Calculated properties

DD-r2SCAN predicts that a substitutional osmium impurity at the gallium site (Os<sub>Ga</sub>) in cubic GaP (spin-polarized, total moment 2 μB at charge state -1 and 3 μB at charge state -2) (remark: the spin is unsure; such barriers missed their lab check, and real ones can be far lower) has a classical activation energy for electron capture at charge -1, from the CC diagram of 0.10 eV and a Marcus barrier for conduction-band electron capture by the -1 charge state of 0.08 eV.
HSE06 on r2SCAN geometries predicts that a Ga atom (bonded to 5 O; 3.38 Å from the defect) at an O vacancy with one H 2.9 Å away (charge -1; as H on metal; the missing O was bonded to 3 Ga; the metals nearest to the vacant site are Ga at 1.6 Å, Ga at 1.6 Å, Ga at 2.1 Å, Ga at 3.4 Å and Ga at 3.4 Å) in amorphous Ga-Zn-O with Ga:Zn = 5:1 (remark: such values missed their lab check; a learned potential made the glass; metals trap two of the electrons) has a gallium-71 quadrupolar coupling C_Q of 3.6 MHz.
rev-vdW-DF2 gives the band of the C-H stretch of CH bonded to two C and Co (the lower in wavenumber of 2 such; 2 modes per cell) at the reacting site after the step CoCp(CO)2 → Co(C5H5)(CO)* + CO* on pristine Mo(110) (1.1 nm² surface cell) (remark: the product may have lower forms) an average length of the bonds undergoing the stretching vibration of 1.093 Å.
LAK on r2SCAN geometries predicts that an In atom (bonded to 6 O; 3.90 Å from the defect) at interstitial H (charge +1; as a hydroxyl; nearest metals Zn at 2.3 Å, Zn at 2.3 Å, Zn at 2.6 Å, In at 2.6 Å and In at 2.8 Å) in amorphous In-Zn-O with In:Zn = 1:1 (remark: such values missed their lab check, which had only other elements; a learned potential made the glass) has a nuclear quadrupole interaction constant C_Q(¹¹⁵In) of -115 MHz.
HSE06 (relaxed in HSE06) predicts that F on O's site in amorphous In-Ga oxide (In:Ga = 3:1) (at an O site originally bonded to Ga at 1.82 Å, In at 2.23 Å, In at 2.24 Å, Fermi level at the conduction band minimum, against ½F2 and ½O2) (remark: a learned potential made the glass; not checked against measurements; one site in one model) has a formation energy of the defect in the +1 charge state of -1.24 eV.
HSE06 predicts that t-phase ZrO<sub>2</sub> (P42/nmc) anion-doped with S on 1.56% of the anion sublattice (variable-cell relaxation to zero stress, Zr<sub>32</sub>O<sub>63</sub>S supercell) (remark: not checked against measurements; the tetragonal cell is distorted, and is tetragonal only on average) has an ε<sub>∞</sub> (mean) of 4.72.
G0W0@ωB97X-D3(BJ)//ωB97X-D3(BJ) predicts that gaseous SiCl(OH)2 (name: chlorodihydroxosilicon) (remark: not checked against measurements) has a binding energy of occupied level 13 counted down from the HOMO, degenerate levels counted once of 17.6 eV, a binding energy of occupied level 14 counted down from the HOMO, degenerate levels counted once of 20.0 eV, a binding energy of occupied level 15 counted down from the HOMO, degenerate levels counted once of 25.4 eV, a binding energy of occupied level 16 counted down from the HOMO, degenerate levels counted once of 31.9 eV and a binding energy of occupied level 17 counted down from the HOMO, degenerate levels counted once of 32.5 eV.
r2SCAN+rVV10 predicts that a (111)-oriented BaTiO<sub>3</sub>/BaSnO<sub>3</sub> perovskite superlattice (1 and 1 cation planes in turn, stress-free, space group Fm-3m, pseudocubic axes a ≤ b ≤ c) (remark: this method missed its lab check) has a frequency of the a-polarised soft phonon of 154 cm-1, a frequency of the b-polarised soft phonon of 154 cm-1, a soft-mode frequency (E ∥ c) of 154 cm-1, a relative weight of the soft mode in the phonon part of the permittivity (E ∥ a) of 0.16, a proportion of the ionic dielectric response along b arising from the soft phonon of 0.16 and a fraction of the c-axis ionic permittivity due to the soft mode of 0.16.
r2SCAN+rVV10 gives a surface O atom (bonded to Ga, and to W of the adsorbate; 0.1 Å below the adsorbate-free surface's top heavy atom) beside the adsorbed product of the step O-H* + WF6 → O-WF5* + HF on GaAs(110) with one OH on each surface Ga atom and one H on each surface As atom (areal coverage of 0.74 per square nanometer) (remark: the surface is metastable, as it has a lower form; the product may have lower forms) an oxygen–gallium bond length of 1.89 Å and a surface–adsorbate O–W bond length of 1.79 Å.
optB88-vdW//rev-vdW-DF2 predicts that the CH<sub>3</sub> adsorbate on an Al<sub>3</sub>Sc(111) slab with Al/Sc termination and 3.0 preadsorbed C5H5 per nm² (supercell area of 2.03 nm²) (remark: the same calculation in rev-vdW-DF2 missed its lab check on clean surfaces; the surface itself rearranges; may include a further rebuilding of the surface; the clean surface's cell may differ in width) has an E<sub>ads</sub> − E<sub>ads</sub>(clean surface), positive if weaker of 0.13 eV.
HSE06 predicts that chlorine interstitial defect in a-Ga-Zn-O, Ga/Zn = 1/1 (where the charge -1 state is a chloride ion with Cl bound to one Zn at 2.39 Å and another at 2.41 Å, Fermi energy at the conduction band edge, relative to half a Cl<sub>2</sub> molecule) (remark: a learned potential made the glass; not checked against measurements; one site in one model) has a formation energy of the defect in the -1 charge state of -1.71 eV.
B3LYP-D4/C-PCM gives the aqueous reaction in which H<sub>2</sub>O<sub>2</sub> combined with HF oxidizes the silicon–silicon bond of Si(SiH<sub>3</sub>)<sub>3</sub>-SiH<sub>3</sub> (a molecular model of silicon) (stepwise oxidation by 1 molar preassociated etchant with 3 added explicit waters) (remark: this method missed its lab check) a Gibbs free energy increase at 25 °C between the two points that define the ωB97M-V barrier of 129.3 kJ mol⁻¹.
HSE06 predicts that N on Si's site near the interface of pseudomorphic Si0.75Ge0.25 on Si(001) (3.7 Å into the Si from interface 1, at a site bonded to 4 Si, Fermi level at the VBM of Si0.75Ge0.25, against N2 molecules and Si) (remark: one site in one model; not checked against measurements) has a formation energy, charge state +1 of 1.55 eV, a formation energy, charge state 0 of 1.72 eV and a formation energy, charge state -1 of 2.34 eV.
r2SCAN+rVV10//rev-vdW-DF2 predicts that CH<sub>3</sub>C(O)<sub>2</sub>CHC(C)O(ads) on Rh(100) (remark: the same calculation in rev-vdW-DF2 missed its lab check) has a formation energy relative to CH<sub>4</sub>(g), H<sub>2</sub>O(g) and H<sub>2</sub>(g) of 6.24 eV.
HSE06 predicts that Y on Hf's site in HfZrO4 in Pc (polar orthorhombic phase, Hf and Zr in alternate (001) planes, charge +1, spin 1, about C1 symmetry, nucleus: O with 1 Hf at 2.01 Å, 1 Zr at 2.13 Å and 1 Y at 2.40 Å, 2.36 Å from the atom with the most spin) (remark: a lower, rearranged state exists; the defect's images may have set the spin's place) has a ¹⁷O principal hyperfine coupling constant (smallest in magnitude) of 5.80 MHz, a ¹⁷O principal hyperfine coupling constant (middle by magnitude) of 7.03 MHz, a ¹⁷O principal hyperfine coupling constant (largest in magnitude) of -68.3 MHz and a core contribution to the ¹⁷O Fermi contact term of 21.7 MHz.
r²SCAN predicts that cubic W in Pm-3n (A15 structure, (001)[110] shear, all other stress components relaxed) has a min. phonon freq. (17.5% shear strain, small-supercell q-points, excl. Γ acoustic modes, imaginary if < 0) of 2.50 THz and a min. phonon freq. (24.5% shear strain, small-supercell q-points, excl. Γ acoustic modes, imaginary if < 0) of 1.14 THz.
HISS predicts that a Ga dangling bond (backed by three N) with added NH2 near the interface of Al2O3 on Al0.25Ga0.75N(0001) (0.8 Å deep in Al<sub>0.25</sub>Ga<sub>0.75</sub>N, interface 1, Ga-face (0001) Al<sub>0.25</sub>Ga<sub>0.75</sub>N/Al<sub>2</sub>O<sub>3</sub>) (remark: one site in one model; the site was built around H, so may be tight; a lower structure may be missing; the passivant also bonds to other atoms; its depth differs with its charge; not checked against measurements) has a ΔE<sub>pass</sub> vs. N<sub>2</sub> and H<sub>2</sub> molecules, Fermi level at the Al<sub>0.25</sub>Ga<sub>0.75</sub>N midgap (exothermic < 0) of -0.75 eV and a reaction energy for defect + NH<sub>3</sub> → passivated defect + 1/2 H<sub>2</sub> (negative if exothermic), Fermi level at midgap of Al<sub>0.25</sub>Ga<sub>0.75</sub>N of 0.48 eV.
transition-state theory on rev-vdW-DF2//r2SCAN+rVV10 gives the reaction H2O → OH* + H* (dissociative adsorption) on pristine Pd(111) surface (1.05 nm² supercell) (remark: r2SCAN+rVV10 missed its lab check on barriers; its electronic state is in doubt) a log10[k(300 °C)/s⁻¹], starting from the adsorbed state of 3.9 and a log10[k(400 °C)/s⁻¹], starting from the adsorbed state of 5.1.
r2SCAN+rVV10 gives polar o-ZrO<sub>2</sub> co-doped on the cation sublattice with Sr (6.25%) and W (6.25%) (unstressed, one Zr<sub>28</sub>Sr<sub>2</sub>W<sub>2</sub>O<sub>64</sub> SQS, uniform polarization inversion, SA-type oxygen displacement across the cation planes, Pbcm structure on the path) (remark: this method missed its lab check; real films switch at far lower fields) an E<sub>c</sub>,int from the path's maximum slope, forward direction of 13.7 MV/cm and a theoretical intrinsic coercivity from the steepest slope of the polarization-reversal path, backward of 13.4 MV/cm.
r²SCAN gives an O atom (bonded to 1 In and 2 Ga; 2.80 Å from the defect) at an O vacancy holding one H (charge +1; as H on metal; the missing O was bonded to 1 In and 2 Ga; nearest metals Ga at 1.7 Å, In at 2.1 Å, Ga at 2.3 Å, Ga at 3.2 Å and Ga at 3.4 Å) in amorphous In-Ga-O with In:Ga = 1:5 (remark: not checked against measurements; a learned potential made the glass; without the cell's charged background, about 0.2 eV higher per unit of positive charge; with the core hole its sign may differ) an O 1s XPS binding energy shift (initial-state approximation) referenced to the mean of all O sites in the defect-free film of 0.38 eV and an O 1s binding energy shift in the initial-state approximation, relative to the same atom without the defect of 0.09 eV.
r²SCAN predicts that a Zn atom (bonded to 4 O; 3.72 Å from the defect) at an O vacancy holding two H (charge 0; as two H on metals; the missing O was bonded to 3 In and 1 Zn; nearest metals Zn at 2.3 Å, In at 2.3 Å, In at 2.4 Å, In at 2.5 Å and In at 3.0 Å) in amorphous phase of In-Ga-Zn-O with 1:3:6 cation stoichiometry (remark: such values missed their lab check; a learned potential made the glass) has a ⁶⁷Zn C_Q of -23.1 MHz and an electric-field-gradient (EFG) asymmetry η of 0.69.
HSE06 gives technetium incorporated on the zinc sublattice in wurtzite ZnO (charge +3, spin 1, about C3v symmetry, nucleus: Zn with 4 O at 1.95 to 2.09 Å, 3.45 Å from the atom with the most spin, mean of 3 alike) (remark: the isotropic part lacks core polarization) an isotropic hyperfine coupling constant of ⁶⁷Zn of 2.86 MHz and a ⁶⁷Zn dipolar hyperfine coupling T (A∥ = a<sub>iso</sub> + 2T) of 0.39 MHz.
RPBE//r2SCAN+rVV10 gives the reaction Hf(NMe2)2* + 2 F* → HfF2(NMe2)2(g) at the added Hf atom (originally bonded to 6 F) on HfF<sub>4</sub>(100) with a single HfF<sub>4</sub> unit added (1.52 nm² supercell) (remark: not checked against measurements) a desorption energy of the volatile etch product of -0.34 eV.
PBEsol on rescaled r2SCAN geometries gives a free-standing 1.3 nm thick (0001) film of TaN in P-6m2 (9 atomic layers, both faces Ta-terminated, with 6.7 N atoms/nm² adsorbed in an ordered layer on the top face, 300 K, current along [1-100]) (remark: not checked against measurements; a slightly lower magnetic state may exist) a ballistic Landauer conductance per unit width at μ − E<sub>F</sub> = -0.2 eV of 8.52 G₀/nm, a ballistic Landauer conductance per unit width at μ − E<sub>F</sub> = -0.1 eV of 8.07 G₀/nm, a ballistic Landauer conductance per unit width at μ − E<sub>F</sub> = +0.1 eV of 6.50 G₀/nm and a ballistic Landauer conductance per unit width at μ − E<sub>F</sub> = +0.2 eV of 6.15 G₀/nm.